Simulation summary

Within HSE06 hybrid DFT, CoPtNi3Al3 [P4mm] is found to have a formation energy of -0.51 eV/atom.
Within DFT (PBEsol), Cu5Co6Ga [Cmmm] is found to have a longitudinal speed of sound in a polycrystal of 5.500 km/s, a transverse speed of sound in a polycrystal of 2.671 km/s and an elastic Debye temperature of 401.1 K.
Within DFT (PBEsol), RuCoNi2Si8 [R-3m] (at 12 gigapascals) is found to have a volume of 12.5 Å³/atom.
Within DFT (PBEsol), Ba2Ni3P3 [Immm] is found to have a theoretical band gap of 0.00 eV.
HfRu6Sn [P4/mmm] was studied in DFT (PBEsol), where its density equals 12.62 g/cm³, its mean distance to the nearest neighbour equals 2.747 Å, its lattice constant a equals 3.885 Å, its lattice constant c equals 7.874 Å and its mean distance from the Ru site to its 12 nearest neighbours equals 2.760 Å.
Within DD-PBE0, CO2 (carbon dioxide) [R-3m] (at 1 gigapascals) is found to have an extinction coefficient at 589 nm of 0.000 and an extinction coefficient at 193 nm of 0.000.
Within SCAN0, LaAg3Sb2 [P-3m1] (shear strain of +2.25% between the [1-100] and [11-20] directions) is found to have a theoretical band gap of 0.90 eV.
Al3NP2 [P3m1] was studied in DFT (PBEsol) (remark: without LO-TO splitting), where its highest zone-center phonon frequency equals 667 cm-1.
Within r2SCAN meta-GGA, Mg3HgZn4Se8 [P3m1] is found to have a volume of 24.9 Å³/atom.
Ti5Mg2 [C2/m] (+0.75% [010] uniaxial strain) was studied in r2SCAN meta-GGA, where its theoretical band gap equals 0.00 eV.
Cu3ClI2 [Imm2] was studied in PET-MAD-S 1.6 (machine-learned potential), where its volume equals 24.4 Å³/atom.
CsBe2I5 [C2] was studied in SCAN, where its theoretical band gap equals 4.51 eV.
Within PET-OMAD-S (machine-learned potential), Ag2InSeS2 [Cc] is found to have a lowest optical phonon at the zone centre (negative if imaginary) of 27.01 cm⁻¹.
Within DFT-LDA, V2PdAu [P4/mmm] is found to have an elastic Debye temperature of 397.9 K.
BaCo3Cu2 [P6/mmm] was studied in MACE-MPA-0 (machine-learned potential), where its bulk modulus equals 94 GPa.
CaPd4O8 [R-3m] (at the lattice parameters of BaPd4O8) was studied in v2-sregTM, where its density of states within about 0.4 eV of the Fermi level equals 0.711 states/eV per atom.
Within GW (G0W0@r²SCAN), Pb5ZnS3Te3 [P3m1] (at the lattice parameters of Pb5CdS3Te3) is found to have a theoretical smallest direct gap of 1.228 eV and a median energy of the optical transitions of 2.975 eV.
CrRu3 [Pm-3m] was studied in PBEsol+DMFT, where its theoretical band gap equals 0.00 eV.
ullmannite-type IrBiS was studied in DFT (PBEsol), where its mean electron effective mass equals 0.37 m_e.
Within MACE-MPA-0 (machine-learned potential), Y2InGa2P5 [I4mm] is found to have a volume of 20.5 Å³/atom.
Within r2SCAN meta-GGA, NbTaInC [P-3m1] is found to have a density of states within about 0.2 eV of the Fermi level of 0.408 states/eV per atom, a shear modulus (Hill average) of 107.0 GPa, a Young's modulus (Hill average) of 267.0 GPa, an elastic constant C11 of 310.1 GPa, an elastic constant C12 of 83.52 GPa and an elastic constant C13 of 126.4 GPa.
ordered ScCuGe0.5Si0.5Sb [P-4m2] was studied in DFT (PBEsol), where its elastic constant C33 equals 116.2 GPa, its elastic constant C44 equals 54.22 GPa, its Poisson's ratio (Hill average) equals 0.279, its longitudinal speed of sound in a polycrystal equals 4.861 km/s, its transverse speed of sound in a polycrystal equals 2.692 km/s and its elastic Debye temperature equals 342.5 K.
HfS2 [Pca21] was studied in DFT (PBEsol), where its theoretical smallest direct gap equals 1.360 eV.
Sc4Co2Sn5 [C2/m] was studied in MACE-MPA-0 (machine-learned potential), where its lowest optical phonon at the zone centre (negative if imaginary) equals 39.88 cm⁻¹.
Within rSCAN, Sc3GaAl3N7 [R3m] is found to have a mean electron effective mass of 0.48 m_e.
rock-salt cobalt(II) oxide (ε_biax = -1.6% in the (110) plane) was studied in PET-OMat-S (machine-learned potential) (remark: not the ground state), where its energy relative to the unstrained cell equals 4.068 meV/atom and its mean in-plane stress, positive in tension equals -4.232 GPa.
Within r2SCAN meta-GGA, Ni3PdSn3 [Cm] is found to have a density of 9.145 g/cm³, a mean distance to the nearest neighbour of 2.530 Å, a lattice constant a of 12.00 Å, a lattice constant b of 4.077 Å, a lattice constant c of 5.036 Å and a β of the conventional cell of 109.8 °.
RbAgC2 [P42/mmc] was studied in HSE12s (remark: doubtful), where its hole mass (harmonic mean over directions) equals 1.306 m_e.
Within DFT (PBEsol), Hf6TiMnPd4 [I4mm] (shear strain of +1.5% between the [110] and [001] directions) (remark: not the ground state) is found to have a theoretical band gap of 0.00 eV.
Within DFT (PBEsol), CrRuP [Pnma] (+2.4% biaxial strain in the (001) plane) is found to have a net magnetic moment of 0.00 μB/atom.
ordered Ca2Mg0.5Cd0.5PAs [Cm] (ε_biax = +1% in the (001) plane) was studied in HSE06 hybrid DFT, where its theoretical smallest direct gap equals 2.050 eV, its energy relative to the unstrained cell equals 1.524 meV/atom and its mean in-plane stress, positive in tension equals 1.046 GPa.
Ba3Mg4Zn2Sb6 [P31m] (-0.8% [11-20] uniaxial strain) was studied in r2SCAN meta-GGA, where its hole mass (harmonic mean over directions) equals 0.217 m_e, its energy relative to the unstrained cell equals 0.430 meV/atom and its uniaxial stress, positive in tension equals -0.528 GPa.